First-principles data

According to HISS, the (110) face of HgK$_2$Te$_2$ [C2/m, No. 12] (14.6 Å thick film) (remark: doubtful: it includes the strain energy of another functional's geometry) has a specific surface energy of 0.19 J/m2.
At the rMGGAC level, AcHO2 [P21] (remark: doubtful) shows a direction-averaged hole mass m$_h$ (harmonic mean) of 3.319 m0.
According to LDA, the (0001) face of Au$_4$Nb [R-3m, No. 166] (11.9 Å thick film) has a vacuum work function of 5.25 eV.
According to PBEsol, a Sn atom occupying a W lattice site in ReO3-type tungsten(VI) oxide (sublattice concentration 1/8) (remark: doubtful: the moment doesn't fit the electron count, so bands are partly filled on this k-mesh) has a theoretical largest gap near E$_F$ of 0.410 eV and a theoretical energy separation between the highest filled and lowest empty states of 0.000 eV. As measured, undoped WO3 (monoclinic) has a band gap of 2.6 eV (approximate value).